Calculated properties

compound  case  functional  remark  quadrupole coupling C_Q of ¹⁷O [MHz]
low-density a-InGaZnO4 model with ρ = 4.75 g·cm⁻³  O atom (bonded to 2 In and 1 Zn; 3.26 Å from the defect) at interstitial H (charge -1; as H on metal; nearest metals Zn at 1.6 Å, In at 2.5 Å, Zn at 2.7 Å, Zn at 3.0 Å and In at 3.1 Å)  LAK on r²SCAN geometries  such values missed their lab check; a learned potential made the glass; usually not the lowest form at this charge; includes a lasting rearrangement of the glass  4.19